First-principles data

Formula & Space group & System & Functional & Remark & Result \\
\hline
monoclinic hafnium(IV) oxide & P2$_{1}$/c & (W$_\text{Hf}$ + V$_\text{O}$) complex, 4-fold Hf-coordinated O site, mean distance 2.20 Å, total magnetic moment 1 μB for q = +1 and 2 μB for q = 0 & DD-r2SCAN & the host also self-traps holes; such values missed their lab check & vertical transition energy for radiative hole capture, initial charge state 0 3.21 eV; vertical photoionization energy for hole emission from charge state +1 4.97 eV \\
GaAl$_{3}$P$_{4}$ & P$\bar{4}$3m & Ru$_\text{Al}$ center, ordered phase of the alloy & r2SCAN & this charge state isn't settled & net atomic charge of Ru from Bader analysis, defect charge state -1 0.18 e \\
Ga-Zn-O in the amorphous phase (Ga:Zn at. ratio 5:1) & - & Zn atom (bonded to 5 O; 3.14 Å from the defect) at an O vacancy (charge +2; the missing O was bonded to 3 Ga; nearest metals Ga at 2.2 Å, Ga at 2.5 Å, Ga at 2.6 Å, Ga at 3.1 Å and Zn at 3.1 Å) & LAK on r2SCAN geometries & such values missed their lab check; a learned potential made the glass & ⁶⁷Zn quadrupole coupling C_Q (eQV_zz/h) 9.6 MHz \\
Ni$_{2}$Al$_{3}$ & P$\bar{3}$m1 & Ti diffusion via vacancies, on the Ni sublattice, in a pair with one Ni vacancy & RPBE on r2SCAN geometries & not checked against measurements & binding energy of the solute–vacancy pair (positive values mean binding) 1.20 eV \\
the aqueous cleavage of the Ge-Si bond of GeH2F-SiH3 (a cluster model of SiGe) by OH⁻ & - & 3 further explicit waters, etchant at 1 mol/L, associative path & LC-ωPBE-D3(BJ)/SMD//B3LYP-D4 & this method missed its lab check; the change with temperature is unreliable; ωB97M-V's barriers for Ge and SiGe are far above those from measured etch rates & log₁₀(k$_{TST}$/s⁻¹) per bond (80 °C, [etchant] = 1 M) -3.6 \\
β-Si$_{3}$N$_{4}$(0001) functionalized with NH$_{2}$ at 6.0/nm² and NH at 6.0/nm² & - & band of the rock of NH2 bonded to Si (the higher in wavenumber of 2 such; 2 modes per cell) at the reacting site after the step Ru(chd)(CO)3 → Ru(chd)(CO)2* + CO (chd = 1,3-cyclohexadiene), 1.5 nm² per periodic cell & rev-vdW-DF2 & not checked against measurements; the product may have lower forms; less sure, as it couples to atoms that were held & out-of-plane IR intensity per cell 1.7 km/mol \\
carbon at the Σ13 (431)[$\bar{1}$11] symmetric tilt boundary of body-centered cubic W & - & Γ = 1/1.02 atoms/nm² & r2SCAN & only its sign was checked against measurements & solute-induced change in the work of separation per solute atom in the Rice-Wang model, solute staying where cleavage leaves it (negative = embrittling) 0.24 eV; Δ(2γ_int), solute left at its as-cleaved site 0.04 J/m^2 \\
MgZnO$_{2}$ & Pmc2$_{1}$ & Ni$_\text{Mg}$ center, atomically ordered alloy, each species in equilibrium with its pure elemental phase & HSE06 & a hybrid suits this metal reservoir poorly; not checked against measurements & defect formation energy E^f for a mid-gap Fermi level 3.17 eV; most stable charge state with the Fermi level at midgap 0.00 e; E$_{form}$ at the VBM (q = +1) 1.62 eV; E$_{form}$ at the VBM (q = 0) 3.17 eV \\
dissociation of SiH$_{2}$Cl$_{2}$* into SiH$_{2}$Cl* and Cl* on the Si-terminated TaSi$_{2}$(10$\bar{1}$2) surface precovered with 11.8 Si atoms/nm² & - & slab cell with a surface area of 1.53 nm² & RPBE//rev-vdW-DF2 & - & reverse activation barrier from the separately adsorbed products 2.02 eV; transition-state energy referenced to the vapor-phase reactant 1.14 eV \\
interstitial Pt in amorphous ZrB$_{2}$ & - & relaxed from the largest voids, site-averaged & PBEsol on r2SCAN geometries & not checked against measurements; a learned potential made the glass & formation energy in the Pt-rich limit (bulk Pt reference) -0.93 eV \\
coherent epitaxial Si$_{0.5}$Ge$_{0.5}$ film on Si(001) & - & Ge atom (bonded to 2 Si at 2.40 to 2.41 Å and 2 Ge at 2.43 to 2.44 Å; 3.9 Å from the defect's centre; 4.9 Å into the Si0.5Ge0.5 from the interface) at a Si vacancy (charge -1; spin moment 1 μB; 2.1 Å into the Si0.5Ge0.5 from the interface) in a stack & PBEsol ΔSCF on HSE06 geometries & atoms' shifts narrowly missed their lab check; one small model of the interface & Ge 2p core-level shift in the initial-state approximation, with respect to the same atom in the absence of the defect -0.24 eV; ΔE$_{B}$^final(Ge 2p), screening term only, vs. the same atom without the defect -0.05 eV \\
aqueous cleavage of the Si-O bond of Si(OH)2-O in the ring Si(OH)2O(SiH2O)2 (a cluster model of strained SiO2) by OH⁻ with N(CH3)4⁺ & - & with 3 extra water molecules treated explicitly, 1 mol L⁻¹ preassembled etchant, via an associative pathway & ωB97M-V/C-PCM//B3LYP-D4 & this method missed its lab check; the change with temperature is unreliable & log10(k$_{Eyring}$/s⁻¹) per bond at 80 °C with 1 mol/L pre-associated etchant 4.1 \\
reaction CoCp2* → Co(cyclo[CCHCHCHCH])(Cp)* + H* on Co/Si-terminated CoSi(100) precovered with 3.8 I per nm² & - & slab cell with a surface area of 1.56 nm² & rev-vdW-DF2 & this method missed its lab check on clean surfaces' barriers; the search may have missed a lower arrangement of the layer; any barrier to entering the layer is left out & transition-state energy referenced to the vapor-phase reactant -1.91 eV \\
Rh(acac)(CO)$_{2}$* → Rh(acac)(CO)* + CO* (acac = acetylacetonate) on Rh(211) with a preadsorbed CH$_{3}$ layer of 5.6 per nm² & - & 1.78 nm² cell, acac: acetylacetonate & harmonic transition-state theory on RPBE//rev-vdW-DF2 & may be too fast, as any rise to the separated fragments isn't counted; the reactant is unbound in this method, so this means little & log10 of the rate constant of the forward reaction in s⁻¹ at 200 °C 13.0; log10 of the rate constant of the forward reaction in s⁻¹ at 300 °C 13.1; log10 of the rate constant of the forward reaction in s⁻¹ at 400 °C 13.1 \\
bare alpha-Al$_{2}$O$_{3}$ (0001) & - & F atom (bonded to Al of the surface; F-surface Al 1.66 Å) of the adsorbed product of the step WF5* → WF4* + F* (earlier: WF6 dissociates at its bond to F), θ = 0.73 nm⁻² & r2SCAN ΔSCF on r2SCAN+rVV10 geometries & its lab check passed, but had no case like this; the product may have lower forms & F 1s binding energy (referenced to the vacuum level of the adsorbate-free surface, calibrated to one measured line) 688.51 eV \\
hafnium zirconate & Pc & (C$_\text{O}$ + H$_\text{i}$) complex, on the O sublattice with 2 Hf and 1 Zr neighbours, average bond length 2.11 Å, total magnetization 1 μB for q = 0 and 0 μB for q = -1, in a metastable structure at q = -1 & r2SCAN & one charge is never the lowest (negative U); the host also self-traps holes; such energies were too low in their lab check & vertical transition energy for radiative hole capture, initial charge state -1 1.06 eV; vertical photoionization energy for hole emission from charge state 0 3.15 eV \\